Calculated properties

1. reaction Al(dmap)I2* → Al(dmap)I* + I* on Al-terminated θ-CuAl2(001), dmap: 1-dimethylamino-2-propoxide: r2SCAN+rVV10//rev-vdW-DF2 (remark: the same calculation in rev-vdW-DF2 missed its lab check) activation barrier from the adsorbed reactant 0.09 eV, energy of the transition state relative to the gas-phase reactant -2.09 eV
2. the reaction SiHF3* → SiHF2* + F* on Si-terminated tetragonal WSi2(112): rev-vdW-DF2 (remark: this method missed its lab check) activation barrier from the adsorbed reactant 0.78 eV, energy of the transition state relative to the gas-phase reactant 0.55 eV
3. reaction TiCp2* → Ti(cyclo[CCHCHCHCH])(Cp)* + H* on Si-terminated C54-TiSi2(111): RPBE//rev-vdW-DF2 activation barrier from the adsorbed reactant 1.04 eV
4. the reaction OSiO* → SiO* + O* on Rh(211): optB88-vdW//rev-vdW-DF2 (remark: the same calculation in rev-vdW-DF2 missed its lab check) activation barrier from the adsorbed reactant 1.45 eV
5. SiF3I(ads) → SiF2I(ads) + F(ads) on NiSi(111) with mixed Ni/Si termination: RPBE//rev-vdW-DF2 (remark: only an estimate, as no saddle converged; the reactant is unbound in this method, so this means little) activation barrier from the adsorbed reactant 0.77 eV
6. dissociation of Mo(HCl)(NH)Cl3* into Mo(NH)Cl3* and HCl* on Mo/N-terminated β-Mo2N(001): RPBE//rev-vdW-DF2 (remark: only an estimate, as no saddle converged) activation barrier from the adsorbed reactant 0.17 eV
7. bond scission of adsorbed CCHCHCHCHC that gives CHCHCHC* and CHC* on the Si-terminated (110) surface of Mo3Si: r2SCAN+rVV10//rev-vdW-DF2 (remark: the same calculation in rev-vdW-DF2 missed its lab check) activation barrier from the adsorbed reactant 1.51 eV
8. dissociation step *cyclo[CH(SiI)CHCHCHCH] → *C5H5 + *SiI on MoSi2(10-11) (hexagonal, Si-terminated): rev-vdW-DF2 (remark: this method missed its lab check; the surface itself rearranges) activation barrier from the adsorbed reactant 0.97 eV
9. reaction Ni(acac)2* → Ni(CH3C(O)CC(CH3)O)(acac)* + H* on Al/Ni-terminated NiAl(110) precovered with 12.2 Al per nm², 1.64 nm² cell, acac: acetylacetonate: rev-vdW-DF2 (remark: this method missed its lab check on clean surfaces' barriers; an adsorbed state may be short-lived) activation barrier from the adsorbed reactant 1.31 eV
10. SiBrI(a) → SiBr(a) + I(a) on the Si-terminated (10-12) face of TaSi2: r2SCAN+rVV10//rev-vdW-DF2 (remark: the same calculation in rev-vdW-DF2 missed its lab check) activation barrier from the adsorbed reactant 0.03 eV
11. dissociation of adsorbed BN(CH3)2 into adsorbed N(CH3)2 and B on W(110): optB88-vdW//rev-vdW-DF2 (remark: the same calculation in rev-vdW-DF2 missed its lab check) activation barrier from the adsorbed reactant 1.30 eV
12. SiI2N(CH3)2(a) → SiIN(CH3)2(a) + I(a) on the Si-terminated (10-12) face of NbSi2: RPBE//rev-vdW-DF2 activation barrier from the adsorbed reactant 0.29 eV
13. NH2NH(ads) → NHNH(ads) + H(ads) on TiN(100) with mixed N/Ti termination: r2SCAN+rVV10//rev-vdW-DF2 (remark: the same calculation in rev-vdW-DF2 missed its lab check) activation barrier from the adsorbed reactant 1.13 eV
14. the reaction cyclo[CH2CH2CH2CH2CH]* → cyclo[CH2CH2CH2CHCH]* + H* on Ru(0001): RPBE//rev-vdW-DF2 activation barrier from the adsorbed reactant 0.15 eV
15. SiCl3I(ads) → SiCl2I(ads) + Cl(ads) on CoSi(100) with mixed Co/Si termination: optB88-vdW//rev-vdW-DF2 (remark: the same calculation in rev-vdW-DF2 missed its lab check; DFT didn't follow the whole path) activation barrier from the adsorbed reactant 0.21 eV, energy of the transition state relative to the gas-phase reactant -0.87 eV
16. bond scission of adsorbed CH2CCHCCH that gives CH2CCH* and CHC* on the Al-terminated (100) surface of RuAl: rev-vdW-DF2 (remark: this method missed its lab check) activation barrier from the adsorbed reactant 1.33 eV, energy of the transition state relative to the gas-phase reactant -1.74 eV